Computed values

Q: What does r2SCAN give for LaCsSe2 in P-3m1?
A: The formation energy per atom is -2.06 eV atom⁻¹.

Task: estimate the r2SCAN result for WSc2Ba3O9 in P-3m1.
Answer: formation energy per atom -3.33 eV atom⁻¹